First-principles data

[GGA-PBEsol] Ti7WC6N2 (Pm), Hf substituting for Ti (site 1 of 7), 1 in 14: substitution energy = 0.30 eV